Computed values

1. MgAl$_2$Se$_4$ (P$\bar{3}$m1): r2SCAN+rVV10 energy of formation -1.1 eV/atom